First-principles data

Formula	System	Theory	Remark	Change in adsorption energy from the clean surface (positive if weaker) [eV]
atomic O adsorbed on Mo(110) precovered with 1.7 PhEt per nm²	1.75 nm² cell, PhEt: ethylbenzene	rev-vdW-DF2	this method missed its lab check on clean surfaces; the search may have missed a lower arrangement of the layer; the clean surface's cell may differ in width	-0.05
H adatom on Ru(0001) precovered with 15.7 Si atoms per nm²	supercell area of 1.59 nm²	RPBE//rev-vdW-DF2	the same calculation in rev-vdW-DF2 missed its lab check on clean surfaces; the search may have missed a lower arrangement of the layer; the clean surface's cell may differ in width	0.17
RhCl(PF3)2 on CH3-precovered Rh(111) (6.4 CH3/nm²)	supercell area of 1.57 nm²	optB88-vdW//rev-vdW-DF2	the same calculation in rev-vdW-DF2 missed its lab check on clean surfaces; it may split as it lands	0.27
HCl adsorbed on Ir(111) precovered with 5.8 CO per nm²	1.03 nm² cell	rev-vdW-DF2	this method missed its lab check on clean surfaces; it binds differently on the clean surface	0.01
atomic H adsorbed on Al-terminated θ-CuAl2(001) precovered with 2.7 (Cp) per nm²	supercell area of 1.83 nm²	rev-vdW-DF2	this method missed its lab check on clean surfaces; the clean surface's cell may differ in width	0.06